GaSbSSe$_{2}$ (space group P3m1, trigonal) was studied in r2SCAN+rVV10, where its energy of formation equals -0.4 eV per atom. SnCdLi$_{2}$TeSe$_{3}$ (space group Cm, monoclinic) was studied in HISS, where its highest zone-centre vibration of the computed cell equals 344.4 cm⁻¹ and its energy of mixing from Li2CdSnTe4 and Li2CdSnSe4 in the I-42m structure equals 6.806 meV/atom. Within r²SCAN, BeHg$_{3}$SeTe$_{3}$ (space group Pmm2, orthorhombic) is found to have a lowest optical phonon at the zone centre (negative if imaginary) of 16.86 cm⁻¹. Within r2SCAN+D3(BJ), NbWS$_{4}$ (space group P$\bar{6}$m2, hexagonal) is found to have a calculated band gap of 0.0 eV. GaIn$_{3}$P$_{3}$As (space group Pm, monoclinic) (-1.5% (001) biaxial strain) was studied in PBEsol (remark: without LO-TO splitting), where its top optical phonon equals 351 cm⁻¹. Na2YSbS4 (space group P2/m) was studied in LDA, where its energy of formation equals -1.4 eV per atom. MnCr$_{2}$Ta (space group F$\bar{4}$3m, cubic) (+2.4% (111) biaxial strain) was studied in PBEsol (remark: without LO-TO splitting), where its top optical phonon equals 280 cm⁻¹. infinite-layer FeCaO$_{2}$ (space group P4/mmm, tetragonal) (fixed CaCuO$_{2}$ cell) was studied in PBEsol, where its net moment equals 0.7 μB per atom.